r2SCAN ΔSCF on r2SCAN+rVV10 geometries predicts that a surface Al atom (bonded to 5 O, and to Cl of the adsorbate; 1.7 Å below the adsorbate-free surface's top heavy atom; one of 2 alike) beside the adsorbed product of the step O-H* + HfCl4 → O-HfCl3* + HCl on hydroxylated α-Al₂O₃(11̄02) substrate with 4.1 × 10¹⁴ terminal and 4.1 × 10¹⁴ bridging OH groups per cm² (adsorption density 0.82 nm⁻²) (remark: its lab check passed, but had no case like this; the product may have lower forms) has a core-level Al 2p3/2 binding-energy shift (relative to the substrate's own line) of 0.15 eV, an initial-state part of the Al 2p3/2 shift (relative to the substrate's own line) of 0.14 eV and a final-state (screening) part of the Al 2p3/2 shift (relative to the substrate's own line) of 0.01 eV.
RPBE gives W at the coincidence interface of Ru(0001) with TiN(001) (one solute atom per 1.01 nm², matched at 16:11 surface cells, rotated by 4.3°, TiN strained by 3.1% and -0.2%) (remark: not checked against measurements; an idealized interface, with no sites tried inside the TiN) a segregation energy from a substitutional site in bulk Ru (negative if bound) (most stable site) of -0.35 eV.
r2SCAN+rVV10//rev-vdW-DF2 predicts that cyclo[C(CHCH₂)CHCHCHCH]* → cyclo[C(CHCH)CHCHCHCH]* + H* on Ir(211) (remark: the same calculation in rev-vdW-DF2 missed its lab check) has an activation barrier from the adsorbed reactant of 0.65 eV.
r2SCAN+rVV10//rev-vdW-DF2 predicts that the reaction Ni(CH3NC(CH3)NCH2)(Me-amd)* → Ni(Me-amd)* + CH3NC(CH3)NCH2* on Al/Ni-terminated NiAl(110) (Me-amd: N,N'-dimethylacetamidinate) (remark: the same calculation in rev-vdW-DF2 missed its lab check) has an activation barrier from the adsorbed reactant of 0.47 eV.
r²SCAN predicts that wurtzite AlN with Be on 4.17% of the cation sites and Zr on 4.17% of the cation sites (stress-free, one quasi-random Al44Be2Zr2N48 cell, single domain) (remark: the same calculation in r2SCAN+rVV10 missed its lab check) has a piezoelectric constant d33 of 6.1 pm/V, a piezoelectric constant d31 of -2.4 pm/V, a piezoelectric constant d15 of -2.4 pm/V and a piezoelectric constant d33,f of a clamped film (along c) of 4.56 pm/V.
HSE06 ΔSCF on r2SCAN geometries predicts that a Ga atom (neighbours O at 1.90, 1.94, 2.02 and 2.15 Å; H at 1.56 Å; nearest metal Ga at 2.95 Å; 1.56 Å from the defect) at an O vacancy holding one H (charge -1; as H on metal; the missing O was bonded to 2 Ga and 1 Zn; nearest metals Ga at 1.9 Å, Zn at 2.5 Å, Ga at 2.9 Å, Ga at 3.1 Å and In at 3.6 Å) in amorphous InGaZnO4 (remark: not checked against measurements; a learned potential made the glass; metals trap two of the electrons, and in HSE06 such forms are almost never as stable as charge +1; includes a lasting rearrangement of the glass; without the cell's charged background, about 0.2 eV higher per unit of positive charge) has a core-level Ga 2p binding-energy shift (relative to its element's mean in the defect-free film) of -0.22 eV.
r²SCAN predicts that the Σ57 (774)[1-10] symmetric tilt grain boundary in bcc Mo (remark: this method missed its lab check) has a grain boundary energy of 2.201 J/m² and an excess volume per area of 0.25 Å.
ωB97M-V//ωB97X-D3(BJ) predicts that gaseous Co(iPr-amd)⁻ (quartet, anion of: (N,N'-diisopropylacetamidinato)cobalt) (remark: the doublet is spin-contaminated, so the true gap may differ much; a ground state's spin is unsure) has an electronic energy of the doublet relative to the quartet of 0.26 eV.
DD-PBE0 on HSE06 geometries gives interstitial P (Pᵢ) in zinc-blende InP (charge 0, spin 1/2, about Cs symmetry, nucleus: In with 5 P at 2.53 to 2.93 Å, 2.93 Å from the atom with the most spin, mean of 2 alike) a net spin on the atom (in its Voronoi cell) of 0.016 electrons.
PBEsol (partly with r2SCAN force constants) + T-matrix and Boltzmann transport predicts that a substitutional Ti impurity at the C site (TiC) in 3C-SiC (F4̄3m) (charge state +2, off-site Ti (interstitial–vacancy-like), free-carrier scattering neglected, defect concentration 1×10²⁰ cm⁻³) (remark: the same calculation in r2SCAN missed its lab check on dopants that give free carriers; the defect's scattering is probably a little low; may not be converged in the phonon mesh; from a small supercell, whose images affect the defect strongly) has a lattice thermal conductivity at 300 K (with only the defect's force-constant change) of 185 W/(m K).
LAK on r2SCAN geometries predicts that a Zn atom (neighbours O at 1.82, 1.89 and 1.89 Å; nearest metal Zn at 2.71 Å; 2.44 Å from the defect) at an O vacancy (charge +2; the missing O was bonded to 4 Zn; nearest metals Zn at 2.1 Å, Zn at 2.3 Å, Zn at 2.3 Å, Zn at 2.4 Å and Zn at 2.9 Å) in Ga-Zn-O in the amorphous phase (Ga:Zn at. ratio 1:5) (remark: such values missed their lab check; a learned potential made the glass) has a quadrupole coupling C_Q of ⁶⁷Zn of 58.1 MHz and a field-gradient asymmetry η of 0.39.
B2GP-PLYP-D3(BJ)//ωB97X-D3(BJ) predicts that the gas-phase dissociation NiCl2(OMe2) → NiCl2 + Me2O (remark: not checked against measurements) has a bond dissociation energy at 0 K of 1.00 eV.
r2SCAN+rVV10//rev-vdW-DF2 gives Al(CH₃)₂Cl(ads) on Ru(0001) (remark: the same calculation in rev-vdW-DF2 missed its lab check; some starts fell apart, so it may be short-lived) an adsorption energy (negative if bound) of -2.35 eV and a formation energy (against Al(s), CH4(g), HCl(g) and H2(g)) of -2.12 eV.
r2SCAN+rVV10 predicts that wurtzite-phase AlN in which 4.17% vacancies on the cation sublattice are compensated by 4.17% vacancies on the nitrogen sublattice (unstrained single-domain Al₄₆N₄₆ supercell) has an elastic constant C11 of 350 GPa, an elastic constant C12 of 131 GPa, an elastic constant C13 of 98 GPa, an elastic constant C33 of 306 GPa and an elastic constant C44 of 104 GPa.
ωB97M-V/SMD//B3LYP-D4 with 12 explicit outer waters plus a DLPNO-CCSD(T) correction found without them gives Hf(OH)₄(H₂O)₂(aq) + H⁺ + H₂PO₂⁻ = Hf(H₂PO₂)(OH)₃(H₂O)₂(aq) + H₂O (ligand, in any protonation state: hypophosphite) (remark: not checked against measurements, and ωB97M-V/SMD's mean absolute error on binding constants is 1.8 log units) a log10 of the equilibrium constant at 25 °C of 8.5.
harmonic transition-state theory on RPBE//rev-vdW-DF2 gives CH₃C(CH)CH₂* → CH₃C(CH)CH* + H* on Al/Ir-terminated IrAl(110) a log10 of the forward rate constant in s⁻¹ (200 °C) of 10.0, a log10 of the forward rate constant in s⁻¹ (300 °C) of 10.7, a log10 of the forward rate constant in s⁻¹ (400 °C) of 11.2 and a log10 of the backward rate constant in s⁻¹ (300 °C, per site at unit coverages) of 5.4.
PBEsol ΔSCF on HSE06 geometries gives a C atom (bonded to 1 C at 1.30 Å and 2 Si at 1.83 Å; bonded to the added C; 6.1 Å into the 4H-SiC from the interface at the C face (000-1) of 4H-SiC) at interstitial C (charge +1; spin moment 1 μB; 5.3 Å into the 4H-SiC from the interface at the C face (000-1) of 4H-SiC) in a stack of SiO₂ on polar 4H-SiC surfaces (remark: atoms' shifts narrowly missed their lab check; one small model of the interface; the mean of any spin-split line; includes a move of the unpaired electrons, which photoemission may not show) a core-level C 1s binding-energy shift (relative to the same atom without the defect) of 0.80 eV.
scalar-relativistic LDA gives a pair of neutral Rb and In atoms in vacuum (lowest electronic state found, unrestricted calculation) (remark: unlike r2SCAN's) a net number of unpaired spins (0.5 Å apart) of 2.
r2SCAN+rVV10 predicts that a wurtzite Al₀.₆₇Sc₀.₃₃N(0001) capacitor with short-circuited Pt(111) electrodes (8 cation planes thick, ordered alloy with zigzag chains of the rarer cation, fcc Pt strained to fit the film, abrupt single-domain model, with 1/3 N added for each outermost cation at its top interface, polarized away from the top interface) (remark: not checked against measurements) has an out-of-plane zero-field polarization of the structure in the film's middle (counted from the layered hexagonal structure) of 105.8 μC/cm², an electric displacement field in the film's middle of 105.4 μC/cm², an out-of-plane strain in the film's middle (relative to the bulk at the same in-plane lattice) of 0.0 % and a mean out-of-plane polar cation-anion offset in the bulk of 0.50 Å.
PBE0-D3(BJ) on r2SCAN+rVV10 geometries gives the reaction Si-O + HCl → Si-Cl + H-O of one molecule with one Si-O bond in organosilica glass (SiCOH) with Si:CH3 = 3:2 (model composition Si₂₇C₁₈O₄₅H₅₄) (local geometry of one 1.64 Å bond selected for low product-state energy: target Si linked to 3 O and 1 C, outgoing O to 2 Si with a bridging angle of 140°) (remark: barely checked against measurements; the glass is a bond-switching model; probably about 0.2 eV too low, to judge by coupled cluster on molecules) a transition-state energy (relative to the free gas and the empty glass) of 1.00 eV and an activation barrier (from the molecule's lowest state beside the bond) of 1.20 eV.
r²SCAN gives layered hexagonal Al₀.₈₃Sc₀.₁₇N alloyed with Y (8.33% of the cation sublattice), flat layers imposed (zero stress, one Al₃₆Sc₈Y₄N₄₈ special quasirandom structure (SQS)) (remark: not checked against measurements) a lattice constant a of 3.421 Å and a lattice constant c of 4.323 Å.
ωB97M-V//ωB97X-D3(BJ) predicts that the gas-phase dissociation HfPhCl3 → HfPhCl2 + Cl (remark: not checked against measurements) has a bond dissociation energy at 0 K of 5.39 eV.
r2SCAN+rVV10 + harmonic transition-state theory on rescaled rev-vdW-DF2 geometries and vibrations gives outward diffusion of S at the Rh(111) surface (1.8 S atoms/nm², from its most stable site up to 2.15 Å deep to that on the surface) (remark: not checked against measurements; the slab may have a lower magnetic state; a host atom moved far off its site; the saddle leads to a state with a displaced host atom) a log10 of the rate constant in s⁻¹ (200 °C) of 10.9, a log10 of the rate constant in s⁻¹ (300 °C) of 11.3 and a log10 of the rate constant in s⁻¹ (400 °C) of 11.5.
PBE0-D3(BJ) on r2SCAN+rVV10 geometries predicts that the reaction Si-C + H2O → Si-OH + H-C of one molecule with one Si-C bond in hydrogenated amorphous silicon carbonitride (SiCN:H) with 39% H (modelled as Si36N22C28H54) (at one 1.85 Å bond picked as typical, with the attacked Si bonded to 1 H, 1 N and 2 C, and the leaving C to 1 H and 3 Si at angles of 106°, 110° and 116° to the bond) (remark: not checked against measurements; the glass is a bond-switching model) has an energy of the molecule beside the bond before it reacts (relative to the free gas and the empty glass) of -0.64 eV.
transition-state theory on ωB97M-V//r2SCAN+rVV10 predicts that methoxo(methyl)bis(methylcyclopentadienyl)hafnium adsorbed on amorphous TiO₂ surface bearing 4.1 OH groups per nm² (1.46 nm² of surface per supercell) (remark: not checked against measurements; one patch of a glass that a learned potential made) has a Arrhenius activation energy of molecular desorption (250 °C) of 1.60 eV, a log10 of the rate constant of molecular desorption in s⁻¹ (150 °C) of 2.8, a log10 of the rate constant of molecular desorption in s⁻¹ (250 °C) of 6.4, a log10 of the rate constant of molecular desorption in s⁻¹ (350 °C) of 8.9 and a log10 of the rate constant of molecular desorption in s⁻¹ (450 °C) of 10.7.
optB88-vdW//r2SCAN+rVV10 predicts that MoCl5 adsorbed on bare C54-phase TiSi₂(001) (1.57 nm² of surface per supercell) (remark: not checked against measurements; the slab has a lower form) has a molecular adsorption energy (negative if bound) of -7.00 eV.
rev-vdW-DF2 gives CH₃N(CH₂)CHO* → CH₃NCHO* + CH₂* on Cu(111) (remark: not checked against measurements) a reaction energy (each species adsorbed separately) of 0.39 eV.
RPBE//rev-vdW-DF2 predicts that H2 adsorbed on Al-terminated θ-CuAl2(001) precovered with 2.7 (Cp) per nm² (slab area 1.83 × 10⁻¹⁴ cm² per cell) (remark: the same calculation in rev-vdW-DF2 missed its lab check on clean surfaces; the clean surface's cell may differ in width) has a change in adsorption energy from the clean surface (positive if weaker) of 0.04 eV.
HSE06 gives an interstitial Pd atom (Pdᵢ) in Si₂ON₂ (Cmc2₁) (using elemental reference phases for the atomic chemical potentials) (remark: a lower state may be missing; a hybrid suits this metal reservoir poorly; not checked against measurements) a formation energy with Fermi level in mid gap of 2.59 eV, a most stable charge with Fermi level in mid gap of 0.00 e, a formation energy with Fermi level at valence band top (charge +2) of -0.38 eV, a formation energy with Fermi level at valence band top (charge +1) of 0.09 eV, a formation energy with Fermi level at valence band top (charge 0) of 2.59 eV and a formation energy with Fermi level at valence band top (charge -2) of 13.24 eV.
HSE06 predicts that a B–vacancy defect pair (BSi–VSi) in diamond cubic Si (charge 0, spin 1/2, about Cs symmetry, nucleus: Si with 4 Si at 2.35 to 2.36 Å, 3.81 Å from the atom with the most spin, mean of 2 alike) (remark: the isotropic part lacks core polarization) has a principal ²⁹Si hyperfine value (smallest in size) of -23.6 MHz, a principal ²⁹Si hyperfine value (middle in size) of -24.6 MHz and a principal ²⁹Si hyperfine value (largest in size) of -37.8 MHz.
HSE06-D3//r2SCAN+rVV10 predicts that thiophene adsorbed on amorphous SiO2 with 4.1 F per nm² (molecular adsorption, coverage 0.69 nm⁻²) (remark: not checked against measurements; one small patch, and a learned potential made the glass; the surface is metastable, as it has a lower form) has an adsorption energy (negative if bound) of -0.62 eV.
scalar-relativistic CCSD(T) gives a pair of neutral H and La atoms in vacuum (lowest electronic state found, unrestricted calculation) (remark: unlike r2SCAN's) a net number of unpaired spins (0.05 Å apart) of 4, a net number of unpaired spins (0.07 Å apart) of 4, a net number of unpaired spins (1.4 Å apart) of 0.00, a net number of unpaired spins (1.5 Å apart) of 0.00 and a net number of unpaired spins (1.6 Å apart) of 0.00.